Relaxed structures from a DFT study of La on Al's site next to interstitial Cu in Al2O3 (R-3c)

They can include metastable forms, forms that only their symmetry keeps from distorting, and reference structures, such as a clean host or a free molecule. Many lattices were held, and may come from another functional. Learned potentials proposed many of the starting structures, and made any amorphous part.

A supercell with the defect (75 Al, 1 Cu, 1 La and 114 O atoms, charge +3, net moment 2 μB), relaxed in HSE06:
191
Lattice="4.7596 10.9917 -4.3321 7.1393 -9.6178 -4.3321 -11.8989 -1.374 -4.3321" pbc="T T T"
Al 0.022 0.058 -11.121
Al -0.003 -2.736 -10.956
Al -2.392 1.368 -10.6
Al 2.393 1.37 -10.586
O -3.083 -5.372 -9.753
O -0.812 -4.101 -9.775
O 1.591 -2.779 -9.777
O -0.756 -1.36 -9.761
O 4.052 -1.251 -9.753
O -3.315 0.001 -9.762
O 6.236 0.011 -9.768
O -0.716 1.247 -9.782
O -3.107 2.85 -9.761
O -0.931 4.11 -9.761
O -3.074 -2.879 -9.748
O 1.434 -0.013 -9.746
O 4.032 1.252 -9.732
O 1.645 2.821 -9.741
O -3.129 5.357 -9.741
Al 0.022 -5.577 -8.916
Al -4.777 -5.515 -8.913
Al 7.132 -1.373 -8.914
Al 2.453 -1.31 -8.912
Al -4.76 2.746 -8.918
Al 4.758 2.73 -8.882
Al -0.005 2.767 -8.919
Al -2.431 6.845 -8.911
Al -2.479 -1.339 -8.845
Cu 0.006 -2.748 -8.687
Al -4.756 -8.239 -8.435
Al -2.452 -4.186 -8.42
Al 2.488 -4.142 -8.428
Al -4.785 0.009 -8.429
Al 4.785 0.01 -8.418
Al 9.497 0.012 -8.439
Al -0.022 0.1 -8.432
Al -2.382 4.125 -8.443
Al 2.368 4.06 -8.412
Al -4.744 8.275 -8.435
O -3.911 -1.433 -7.652
O 10.422 -1.399 -7.665
O -1.663 -0.044 -7.672
O -6.381 5.616 -7.663
O -6.432 8.175 -7.658
O -3.822 -9.599 -7.595
O -6.404 -8.375 -7.594
O -1.653 -8.35 -7.571
O -4.03 -6.766 -7.595
O 0.72 -6.719 -7.568
O -6.221 -5.523 -7.6
O -1.437 -5.488 -7.58
O 3.315 -5.487 -7.564
O -4.063 -4.269 -7.6
O 5.497 -4.227 -7.599
O 0.779 -4.142 -7.603
O -1.536 -2.738 -7.625
O -6.434 -2.639 -7.588
O 3.117 -2.612 -7.607
O 7.858 -2.627 -7.593
O 0.858 -1.409 -7.606
O 5.688 -1.368 -7.592
O -6.408 -0.1 -7.566
O 3.099 -0.122 -7.576
O 7.873 -0.117 -7.585
O -4.052 1.516 -7.609
O 0.742 1.488 -7.569
O 5.492 1.484 -7.582
O 10.26 1.461 -7.581
O 3.308 2.731 -7.566
O 8.069 2.731 -7.59
O -6.223 2.769 -7.569
O -1.442 2.765 -7.609
O -4.033 4.011 -7.604
O 0.727 3.994 -7.577
O 5.483 4.004 -7.579
O -1.675 5.602 -7.57
O 3.099 5.578 -7.58
O -3.866 6.883 -7.574
O -1.67 8.13 -7.576
O -4.03 9.738 -7.559
O 0.908 6.826 -7.531
Al -4.826 -2.803 -6.772
Al 9.469 -2.745 -6.78
Al -2.403 1.459 -6.793
Al -4.734 5.466 -6.789
Al -7.135 -6.891 -6.75
Al -2.409 -6.892 -6.734
Al 2.379 -6.844 -6.704
Al 4.797 -2.752 -6.742
Al -7.136 1.391 -6.735
Al 2.394 1.379 -6.717
Al 7.137 1.369 -6.739
Al -0.021 5.466 -6.729
Al 4.755 5.47 -6.74
Al -2.376 9.623 -6.732
Al 0.173 -2.826 -6.395
Al -4.785 -5.509 -6.254
Al 4.775 -5.502 -6.257
Al -7.124 -1.357 -6.251
Al 7.14 -1.363 -6.255
Al -9.526 2.747 -6.267
Al 0.007 2.739 -6.261
Al -4.753 2.761 -6.257
Al 7.152 6.849 -6.253
Al -2.364 6.885 -6.269
Al 2.373 -9.577 -6.233
Al -0.041 -5.573 -6.205
Al 2.484 -1.369 -6.209
Al 4.767 2.746 -6.246
Al 2.333 6.852 -6.243
La -2.392 -1.345 -5.69
O 4.015 6.762 -5.475
O 3.827 9.632 -5.466
O 4.033 -9.725 -5.431
O 1.635 -8.117 -5.395
O 6.409 -8.143 -5.435
O -0.94 -6.907 -5.4
O 3.834 -6.858 -5.406
O -3.119 -5.695 -5.416
O 1.634 -5.597 -5.424
O 6.422 -5.617 -5.428
O -5.614 -4.062 -5.44
O -0.713 -4.037 -5.375
O 4.075 -4.019 -5.422
O -3.502 -3.145 -5.401
O 1.649 -2.807 -5.393
O 6.24 -2.752 -5.426
O -8.058 -2.731 -5.402
O -10.221 -1.466 -5.389
O -5.452 -1.485 -5.423
O 4.086 -1.489 -5.414
O -7.861 0.12 -5.402
O 1.716 0.117 -5.413
O 6.404 0.118 -5.434
O -3.357 0.521 -5.397
O -0.939 1.34 -5.441
O -10.44 1.377 -5.422
O -5.747 1.444 -5.389
O 3.859 1.379 -5.404
O -7.899 2.645 -5.409
O 1.653 2.626 -5.404
O 6.407 2.638 -5.418
O -3.085 2.792 -5.448
O -0.707 4.232 -5.418
O 4.025 4.236 -5.412
O -5.483 4.28 -5.412
O -3.322 5.545 -5.42
O 1.46 5.487 -5.394
O 6.205 5.486 -5.422
O -0.731 6.754 -5.413
O 1.644 8.369 -5.439
O 6.436 8.357 -5.434
O -0.277 -1.516 -5.271
Al 4.764 8.244 -4.758
Al 4.762 -8.232 -4.581
Al 2.459 -4.173 -4.551
Al -9.511 0.017 -4.571
Al 4.781 0.002 -4.565
Al 2.377 4.118 -4.573
Al -2.34 4.175 -4.584
Al -2.403 -4.269 -4.524
Al -4.874 0.073 -4.531
Al 0.11 0.085 -4.518
Al 2.375 -6.896 -4.074
Al -4.817 -2.834 -4.092
Al 4.773 -2.76 -4.091
Al -7.175 1.386 -4.083
Al 2.437 1.395 -4.079
Al -2.434 1.475 -4.088
Al 0.014 5.5 -4.097
Al 4.759 5.475 -4.112
Al 0.077 -2.722 -3.884
O -3.99 -1.271 -3.361
O -1.494 -0.02 -3.362
O 3.11 -5.406 -3.253
O -1.673 -2.826 -3.317
O 0.942 -4.138 -3.22
O 3.14 -2.878 -3.231
O -6.23 0.019 -3.235
O 3.323 0.011 -3.242
O -4.062 1.297 -3.186
O 0.754 1.277 -3.243
O -1.637 2.879 -3.25
O 3.12 2.881 -3.244
O 0.934 4.133 -3.243
O 3.123 5.414 -3.239
O 0.787 -1.231 -3.138
Al -2.399 -1.351 -2.396
Al 2.449 -1.371 -2.388
Al 0.01 2.761 -2.407
Al 0.049 0.015 -1.894
